Crystal & Space group & Case & Theory & Remark & Result \\
\hline
ZrFe$_3$Ge$_2$ & P6$_3$/mmc, #194 & (10$\bar{1}$4) slab & r2SCAN meta-GGA & - & surface energy σ 1.66 J/m2 \\
Ni2Ge & P63/mmc & (0001) surface, no spin & r2SCAN meta-GGA & - & surface energy σ 1.47 J/m2 \\
KTe$_3$O$_6$F & R$\bar{3}$, #148 & - & r2SCAN meta-GGA & - & density 4.89 g/cm3; decomposition energy (negative if stable) -10 meV per atom; cohesive energy (E$_{coh}$) 3.74 eV per atom \\
Cr2Rh2C & R-3m & - & r2SCAN meta-GGA & - & bulk modulus B$_0$ 234 GPa \\
SrV$_3$O$_9$ & C222$_1$, #20 & - & r²SCAN+U & not an altermagnet & transport spin polarization for the optimal current direction 0.00 %; largest altermagnetic band splitting 0.00 eV; mean altermagnetic band splitting 0.000 eV \\
Fe$_{13}$Ge$_2$ & P$\bar{1}$, #2 & (1$\bar{2}$1) slab & r2SCAN meta-GGA & - & surface energy σ 2.15 J/m2 \\
YAl$_7$N$_8$ & Cm, #8 & - & r2SCAN meta-GGA & - & magnetic moment 0.00 μ_B/atom \\
Mg3NiO4 & I4/mmm & - & r²SCAN+U & - & theoretical minimum direct band gap 4.29 eV \\
Mn$_6$Co$_5$Ge & Pmmm, #47 & - & r2SCAN meta-GGA & - & magnetic moment 1.58 μ_B/atom \\
Ti$_4$CoBi$_2$ & I4/mcm, #140 & - & r2SCAN meta-GGA & - & theoretical band gap 0.00 eV \\
ThFe$_3$Al$_2$ & Cmmm, #65 & - & r2SCAN meta-GGA & - & maximum local moment m$_{max}$ 2.63 Bohr magnetons; μ_0M_s 0.84 T; magnitude of the spin polarization at the Fermi level 25 %; lowest energy among non-FM spin configurations, referenced to FM 47 meV per magnetic atom \\
beta-potassium silyl & Pnma, #62 & - & AFQMC on cohesion (with the RPA's size correction) & - & auxiliary-field QMC cohesive energy E$_{coh}$ 2.72 eV per atom; correlation fraction of the cohesive energy (E$_{coh}$^corr/E$_{coh}$) 29 % \\